Computed values

reaction Ni(EtCp)2* → Ni(cyclo[C(CHCH3)CHCHCHCH])(EtCp)* + H* on Ni/Si-terminated NiSi(111) precovered with 3.9 I per nm², A = 1.54 nm²
functional: harmonic transition-state theory on r²SCAN+rVV10//rev-vdW-DF2
remark: the same calculation in rev-vdW-DF2 missed its lab check on clean surfaces' barriers; the layer rearranges into a higher form than its reference, and a lower one may exist; any barrier to entering the layer is left out; may be too fast, as any rise to the separated fragments isn't counted
decadic logarithm of the reactive sticking coefficient at 300 °C in the absence of blocking by the layer: -1.5

HCOOH* → HCOO* + H* on Cp-precovered Ru(0001) (1.9 Cp/nm²), A = 1.59 nm²
functional: harmonic transition-state theory on optB88-vdW//rev-vdW-DF2
remark: the same calculation in rev-vdW-DF2 missed its lab check on clean surfaces' barriers; any barrier to entering the layer is left out
decadic logarithm of the reactive sticking coefficient at 300 °C in the absence of blocking by the layer: 0.0

the reaction Mo(PhEt)2* → Mo(PhEt)* + PhEt* on Mo(321) precovered with 0.6 PhEt per nm², 1.67 nm² cell, PhEt: ethylbenzene
functional: harmonic transition-state theory on RPBE//rev-vdW-DF2
remark: any barrier to entering the layer is left out; may be too fast, as any rise to the separated fragments isn't counted
decadic logarithm of the reactive sticking coefficient at 300 °C in the absence of blocking by the layer: 0.0

the reaction Co(acac)3* → Co(CH3C(O)CHC(CH2)O)(acac)2* + H* on Si-terminated CoSi2(111) precovered with 6.1 Co per nm², 1.49 nm² cell, acac: acetylacetonate
functional: harmonic transition-state theory on r²SCAN+rVV10//rev-vdW-DF2
remark: the same calculation in rev-vdW-DF2 missed its lab check on clean surfaces' barriers; the barrier may be too high, as the path starts above the reactants' lowest state; may include the slab's own magnetism; may be too fast, as any rise to the separated fragments isn't counted
log10 of the reactive sticking coefficient at 300 °C: 0.0

CH3CH2I(ads) → CH3CHI(ads) + H(ads) on Rh(111) at a F precoverage of 9.9 nm⁻², A = 1.01 nm²
functional: harmonic transition-state theory on RPBE//rev-vdW-DF2
remark: any barrier to entering the layer is left out
decadic logarithm of the reactive sticking coefficient at 300 °C in the absence of blocking by the layer: -10.0

decomposition of SiCl4* to SiCl3* + Cl* over silicon-terminated tetragonal WSi2(112) with preadsorbed bromine (6.4 atoms/nm²), A = 1.24 nm²
functional: harmonic transition-state theory on RPBE//rev-vdW-DF2
remark: the layer has a lower arrangement that the search missed; the surface itself rearranges; counts from the reactant's rearranged layer; the top may be too high, as its layer is in a higher form than the reactant's; may be too fast, as any rise to the separated fragments isn't counted
decadic logarithm of the reactive sticking coefficient at 300 °C in the absence of blocking by the layer: -35.6

the reaction Ti(CH3)Cl3* → Ti(CH2)Cl3* + H* on Al-terminated Al3Ti(110) precovered with 10.0 Cl per nm², 1.4 nm² cell
functional: harmonic transition-state theory on r²SCAN+rVV10//rev-vdW-DF2
remark: the same calculation in rev-vdW-DF2 missed its lab check on clean surfaces' barriers; the layer has a lower arrangement that the search missed; the surface itself rearranges; the layer rearranges into a higher form than its reference, and a lower one may exist; may include a further rebuilding of the surface; a lower path may have been missed; may be too fast, as any rise to the separated fragments isn't counted
decadic logarithm of the reactive sticking coefficient at 300 °C in the absence of blocking by the layer: -21.1

cleavage of SiCl4* into SiCl3* + Cl* on a NiSi2(111) slab terminated by Si and pre-covered by 5.2 CH2CHCH2 per nm², A = 1.15 nm²
functional: harmonic transition-state theory on r²SCAN+rVV10//rev-vdW-DF2
remark: the same calculation in rev-vdW-DF2 missed its lab check on clean surfaces' barriers; the layer has a lower arrangement that the search missed; the surface itself rearranges; the search may have missed a lower arrangement of the layer; the barrier may be too low, as DFT didn't follow the whole path; may be too fast, as any rise to the separated fragments isn't counted
decadic logarithm of the reactive sticking coefficient at 300 °C in the absence of blocking by the layer: -19.9

NbF5* → NbF4* + F* on H-precovered, Si-terminated NbSi2(10-12) (9.8 H/nm²), A = 1.53 nm²
functional: harmonic transition-state theory on optB88-vdW//rev-vdW-DF2
remark: the same calculation in rev-vdW-DF2 missed its lab check on clean surfaces' barriers; the layer rearranges into a higher form than its reference, and a lower one may exist; may be too fast, as any rise to the separated fragments isn't counted
decadic logarithm of the reactive sticking coefficient at 300 °C in the absence of blocking by the layer: -3.4

SiCl4* → SiCl3* + Cl* on Ta-precovered, Si-terminated TaSi2(10-12) (17.7 Ta/nm²), A = 1.53 nm²
functional: harmonic transition-state theory on optB88-vdW//rev-vdW-DF2
remark: the same calculation in rev-vdW-DF2 missed its lab check on clean surfaces' barriers; the layer has a lower arrangement that the search missed; the surface itself rearranges; the path may rise further; only an estimate, as no saddle converged; may be too fast, as any rise to the separated fragments isn't counted; further bonds break past the saddle
log10 of the reactive sticking coefficient at 300 °C: 0.0

the reaction SiH2I2* → SiHI2* + H* on Si-terminated tetragonal MoSi2(112) precovered with 14.5 F per nm², 1.24 nm² cell
functional: harmonic transition-state theory on r²SCAN+rVV10//rev-vdW-DF2
remark: the same calculation in rev-vdW-DF2 missed its lab check on clean surfaces' barriers; the layer has a lower arrangement that the search missed; the surface itself rearranges; the layer rearranges into a higher form than its reference, and a lower one may exist; may include a further rebuilding of the surface
decadic logarithm of the reactive sticking coefficient at 300 °C in the absence of blocking by the layer: -11.2

RuCl2(CO)3(ads) → RuCl2(CO)2(ads) + CO(ads) on the Al-terminated (100) surface of RuAl at a C2H5 precoverage of 3.7 nm⁻², A = 1.07 nm²
functional: harmonic transition-state theory on r²SCAN+rVV10//rev-vdW-DF2
remark: the same calculation in rev-vdW-DF2 missed its lab check on clean surfaces' barriers; may be too fast, as any rise to the separated fragments isn't counted
decadic logarithm of the reactive sticking coefficient at 300 °C in the absence of blocking by the layer: 0.0

the reaction AlH(CH3)2* → AlH(CH3)* + CH3* on Al/Ni-terminated NiAl(110) precovered with 2.4 (Cp) per nm², 1.64 nm² cell
functional: harmonic transition-state theory on optB88-vdW//rev-vdW-DF2
remark: the same calculation in rev-vdW-DF2 missed its lab check on clean surfaces' barriers; the search may have missed a lower arrangement of the layer; any barrier to entering the layer is left out
decadic logarithm of the reactive sticking coefficient at 300 °C in the absence of blocking by the layer: 0.0

reaction SiH3N(CH3)2* → N(CH3)2* + SiH3* on Si-terminated IrSi(011) (axes b < a < c) precovered with 7.6 Cl per nm², A = 1.57 nm²
functional: harmonic transition-state theory on r²SCAN+rVV10//rev-vdW-DF2
remark: the same calculation in rev-vdW-DF2 missed its lab check on clean surfaces' barriers; the layer rearranges into a higher form than its reference, and a lower one may exist; may be too fast, as any rise to the separated fragments isn't counted
decadic logarithm of the reactive sticking coefficient at 300 °C in the absence of blocking by the layer: -19.8

conversion of surface-bound BH3 to surface-bound BH2 and one H adatom on Ir(111) with acac preadsorbed at an areal density of 3.1 nm⁻², 1.61 nm² cell, acac: acetylacetonate
functional: harmonic transition-state theory on rev-vdW-DF2
remark: this method missed its lab check on clean surfaces' barriers; the layer has a lower arrangement that the search missed; the search may have missed a lower arrangement of the layer; any barrier to entering the layer is left out; no saddle was found on the path; further bonds break past the saddle
decadic logarithm of the reactive sticking coefficient at 300 °C in the absence of blocking by the layer: 0.0

reaction Cu(hfac)(cod)* → Cu(CF3C(O)CC(CF3)O)(cod)* + H* on Al-terminated θ-CuAl2(001) precovered with 13.7 H per nm², 1.83 nm² cell, cod: 1,5-cyclooctadiene, hfac: hexafluoroacetylacetonate
functional: harmonic transition-state theory on rev-vdW-DF2
remark: this method missed its lab check on clean surfaces' barriers; the surface itself rearranges; the layer rearranges into a higher form than its reference, and a lower one may exist; may include a further rebuilding of the surface; may be too fast, as any rise to the separated fragments isn't counted
decadic logarithm of the reactive sticking coefficient at 300 °C in the absence of blocking by the layer: -5.2

reaction Pt(CH3)2(CO)2* → Pt(CH3)2(CO)* + CO* on Si-terminated PtSi(011) (axes b < a < c) precovered with 2.5 H per nm², A = 1.58 nm²
functional: harmonic transition-state theory on r²SCAN+rVV10//rev-vdW-DF2
remark: the same calculation in rev-vdW-DF2 missed its lab check on clean surfaces' barriers; only an estimate, as no saddle converged; may be too fast, as any rise to the separated fragments isn't counted
decadic logarithm of the reactive sticking coefficient at 300 °C in the absence of blocking by the layer: 0.0

the reaction Si3H8* → SiH3SiH2* + SiH3* on Si-terminated HfSi(210) (axes b < c < a)
functional: harmonic transition-state theory on RPBE//rev-vdW-DF2
log10 of the reactive sticking coefficient at 300 °C: -0.1

reaction Al(CH3CH(CH2)CH3)3* → Al(CH3CH(CH2)CH3)2* + CH3CH(CH2)CH3* on Al/Sc-terminated Al3Sc(111) precovered with 2.5 CH3CH(CH2)CH3 per nm², A = 2.03 nm²
functional: harmonic transition-state theory on RPBE//rev-vdW-DF2
remark: any barrier to entering the layer is left out; may be too fast, as any rise to the separated fragments isn't counted
decadic logarithm of the reactive sticking coefficient at 300 °C in the absence of blocking by the layer: -31.5

the reaction Ni(CH2CHCH2)(Cp)* → Ni(CH2CHCH2)* + (Cp)* on Ni-terminated δ-Ni2Si(100) (axes b < a < c) precovered with 1.9 CH2CHCH2 per nm², 1.05 nm² cell
functional: harmonic transition-state theory on optB88-vdW//rev-vdW-DF2
remark: the same calculation in rev-vdW-DF2 missed its lab check on clean surfaces' barriers; the layer rearranges into a higher form than its reference, and a lower one may exist; may be too fast, as any rise to the separated fragments isn't counted
decadic logarithm of the reactive sticking coefficient at 300 °C in the absence of blocking by the layer: 0.0

the reaction SiH3Cl* → SiH2Cl* + H* on Si-terminated C54-TiSi2(111) precovered with 5.9 I per nm², 1.36 nm² cell
functional: harmonic transition-state theory on r²SCAN+rVV10//rev-vdW-DF2
remark: the same calculation in rev-vdW-DF2 missed its lab check on clean surfaces' barriers; the layer has a lower arrangement that the search missed; the saddle has no imaginary mode on a rigid slab; the surface itself rearranges; the layer rearranges into a higher form than its reference, and a lower one may exist; any barrier to entering the layer is left out
decadic logarithm of the reactive sticking coefficient at 300 °C in the absence of blocking by the layer: -5.7

SiCl4(ad) → SiCl3(ad) + Cl(ad) on Co/Si-terminated CoSi(100) precovered with CO at 3.4 × 10¹⁴ cm⁻², A = 1.17 nm²
functional: harmonic transition-state theory on optB88-vdW//rev-vdW-DF2
remark: the same calculation in rev-vdW-DF2 missed its lab check on clean surfaces' barriers; any barrier to entering the layer is left out; DFT didn't follow the whole path; may be too fast, as any rise to the separated fragments isn't counted
decadic logarithm of the reactive sticking coefficient at 300 °C in the absence of blocking by the layer: -0.4

reaction Al(CH3)2Cl* → Al(CH3)2* + Cl* on Al-terminated γ-TiAl(110) precovered with 17.5 Al per nm², A = 1.37 nm²
functional: harmonic transition-state theory on r²SCAN+rVV10//rev-vdW-DF2
remark: the same calculation in rev-vdW-DF2 missed its lab check on clean surfaces' barriers; the slab's lower magnetic state isn't used; may be too fast, as any rise to the separated fragments isn't counted
log10 of the reactive sticking coefficient at 300 °C: 0.0